At the r²SCAN level, LaNiAuSi₂ [I4̄m2, No. 119] shows an ε_2^inter(0.5 eV) of 28, an ε_2^inter(0.75 eV) of 32, an ε_2^inter(1 eV) of 20, an ε_2^inter(1.25 eV) of 13, an ε_2^inter(1.5 eV) of 14 and an ε_2^inter(2 eV) of 14.

At the r²SCAN level, IrPdZnIn [Pmmm, No. 47] shows an ε_2^inter(3 eV) of 11 and an ε_2^inter(5 eV) of 6.5.

At the r2SCAN+rVV10 level, Tl₄N₂Br₅ [C2/m, No. 12] shows an ε_2^inter(3 eV) of 0.77 and an ε_2^inter(5 eV) of 6.6.

At the r²SCAN level, Mg₃Pt₂Al [Fd3̄m, No. 227] shows an ε_2^inter(3 eV) of 12 and an ε_2^inter(5 eV) of 5.4.

According to r²SCAN, Sc₆Ni₇Zn₁₆ [Fm3̄m, No. 225] has an ε_2^inter(3 eV) of 9.7 and an ε_2^inter(5 eV) of 8.9.

At the r²SCAN level, Ca₂Ni₃CuP₄ [P4̄m2, No. 115] shows an ε_2^inter(3 eV) of 7.3 and an ε_2^inter(5 eV) of 9.0.

At the r²SCAN level, Ca₂Ni₄Ge₃P [P4mm, No. 99] shows an ε_2^inter(3 eV) of 12 and an ε_2^inter(5 eV) of 6.4.

At the r²SCAN level, BaCaPd2As2 [P-3m1] shows an ε_2^inter(3 eV) of 5.4 and an ε_2^inter(5 eV) of 6.3.

According to r²SCAN, Mg₈Pd₂Au [C2/m, No. 12] has an ε_2^inter(3 eV) of 6.0 and an ε_2^inter(5 eV) of 2.3.

According to r²SCAN, TiNiP [P21/m] has an ε_2^inter(0.5 eV) of 52, an ε_2^inter(0.75 eV) of 36, an ε_2^inter(1 eV) of 28, an ε_2^inter(1.25 eV) of 23, an ε_2^inter(1.5 eV) of 23 and an ε_2^inter(2 eV) of 23.

According to r²SCAN, LaYPtAu [Amm2, No. 38] has an ε_2^inter(3 eV) of 10 and an ε_2^inter(5 eV) of 7.1.

At the r²SCAN level, LaY₃ [P6₃/mmc, No. 194] shows an ε_2^inter(3 eV) of 9.7 and an ε_2^inter(5 eV) of 3.6.

According to r2SCAN+rVV10, SbSe₂ [P3̄m1, No. 164] has an ε_2^inter(0.5 eV) of 0.00, an ε_2^inter(0.75 eV) of 0.00, an ε_2^inter(1 eV) of 0.48, an ε_2^inter(1.25 eV) of 3.9, an ε_2^inter(1.5 eV) of 11 and an ε_2^inter(2 eV) of 4.5.

At the r²SCAN level, Nb₂W₅ [R3̄m, No. 166] shows an ε_2^inter(0.5 eV) of 41, an ε_2^inter(0.75 eV) of 34, an ε_2^inter(1 eV) of 35, an ε_2^inter(1.25 eV) of 34, an ε_2^inter(1.5 eV) of 31 and an ε_2^inter(2 eV) of 24.

According to r²SCAN, Sr7Cu44As23 [Fm-3m] has an ε_2^inter(3 eV) of 17 and an ε_2^inter(5 eV) of 7.7.

According to r²SCAN, Hf2CoIr [Fm-3m] has an ε_2^inter(3 eV) of 15 and an ε_2^inter(5 eV) of 14.